Simulation summary

formula; space group; system; method; result
Cs2CaMgSb2; P-4m2; with the lattice vectors of Cs2CaMgBi2; r2SCAN meta-GGA; "average nearest-neighbor distance 3.414 angstrom; ⟨d⟩ from the Sb site to its 4 NNs 3.098 angstrom"
LaNiAl4Ge2; R-3m; +2% (0001) biaxial strain, out-of-plane dimension fixed; r2SCAN meta-GGA; "average nearest-neighbor distance 2.566 angstrom; minimum distance from Ge to its nearest neighbors 2.615 angstrom; maximum first-shell Ge–neighbour separation r_max 3.104 angstrom"
Hf2TiS6; P-3m1; +2% (0001) biaxial strain, out-of-plane dimension fixed; HSE06+D3; "average nearest-neighbor distance 2.510 angstrom; minimum distance from Ti to its nearest neighbors 2.464 angstrom; maximum first-shell Ti–neighbour separation r_max 2.464 angstrom"
Na2Au2SnPbO4; C2; with the lattice vectors of Ag2Au2SnPbO4; DFT (PBEsol); "average nearest-neighbor distance 2.088 angstrom; ⟨d⟩ from the Na site to its 2 NNs 2.238 angstrom"
Al2GeS; I-42d; -1.5% biaxial strain in the (110) plane, other dimensions held; HSE06 hybrid DFT; "average nearest-neighbor distance 2.395 angstrom; minimum distance from Ge to its nearest neighbors 2.401 angstrom; maximum first-shell Ge–neighbour separation r_max 2.408 angstrom"
V2Se; P4/nmm; on the lattice of Ta2Se; r2SCAN+D3(BJ); "average nearest-neighbor distance 2.572 angstrom; mean distance between the V site and its first-shell neighbors 2.907 angstrom"
V2Nb3N5; P-6m2; with the lattice vectors of Ta2Nb3N5; DFT (PBEsol); "average nearest-neighbor distance 2.207 angstrom; ⟨d⟩ from the V site to its 6 NNs 2.161 angstrom"
Zr3Ga; Pm-3m; with the lattice vectors of Zr3Sn; r2SCAN meta-GGA; "average nearest-neighbor distance 3.159 angstrom; ⟨d⟩ from the Ga site to its 12 NNs 3.159 angstrom"
MgCdZn2S4; P-42m; with the lattice vectors of MgCdZn2Se4; r2SCAN meta-GGA; "average nearest-neighbor distance 2.504 angstrom; ⟨d⟩ from the S site to its 4 NNs 2.536 angstrom"
Sc2CSb; P63/mmc; on the lattice of Ti2CSb; r2SCAN meta-GGA; "average nearest-neighbor distance 2.356 angstrom; ⟨d⟩ from the Sc site to its 3 NNs 2.197 angstrom"
Cd3Sn3S4Se2; P3m1; with the lattice vectors of Pb3Sn3S4Se2; DFT (PBEsol); "average nearest-neighbor distance 2.732 angstrom; ⟨d⟩ from the Cd site to its 6 NNs 2.900 angstrom"
chalcopyrite beryllium silicon nitride; -; +1.5% (100) biaxial strain, out-of-plane dimension fixed; r2SCAN meta-GGA; "average nearest-neighbor distance 1.764 angstrom; minimum distance from Si to its nearest neighbors 1.754 angstrom; maximum first-shell Si–neighbour separation r_max 1.755 angstrom"
LuAlNb2O8; Cm; on the lattice of LuGaNb2O8; r2SCAN meta-GGA; "average nearest-neighbor distance 1.919 angstrom; ⟨d⟩ from the Al site to its 6 NNs 1.996 angstrom"
Cd3Zn2Se3STe; Cm; +2% strain along the [010] axis, no transverse cell relaxation; HSE06 hybrid DFT; "average nearest-neighbor distance 2.529 angstrom; minimum distance from Cd to its nearest neighbors 2.571 angstrom; maximum first-shell Cd–neighbour separation r_max 2.821 angstrom"
K2TeBr4I2; I4/m; with the lattice vectors of Rb2TeBr4I2; r2SCAN meta-GGA; "average nearest-neighbor distance 2.957 angstrom; ⟨d⟩ from the K site to its 8 NNs 3.711 angstrom"
ordered Cd0.8Mg0.2Se; I-4m2; with the lattice vectors of Cd4MgS5; r2SCAN meta-GGA; "average nearest-neighbor distance 2.517 angstrom; ⟨d⟩ from the Se site to its 4 NNs 2.527 angstrom"